Calculated properties

Compound & Case & Functional & Remark & ²H quadrupole coupling C_Q (eQV_zz/h) [MHz] & Electric field gradient asymmetry parameter \\
\hline
amorphous InGaZnO4 (cooled at 3 K/ps) & H atom (neighbours Ga at 1.61 Å (which has 3 O), In at 1.99 Å (5 O); nearest O at 2.52 and 2.74 Å) at an O vacancy holding one H (charge +1; as H on metal; the missing O was bonded to 2 In and 1 Ga; nearest metals Ga at 1.8 Å, In at 2.0 Å, In at 2.4 Å, Zn at 3.2 Å and Zn at 3.3 Å) & LAK on r2SCAN geometries & such values missed their lab check, which had only other elements; a learned potential made the glass & 0.077 & 0.36 \\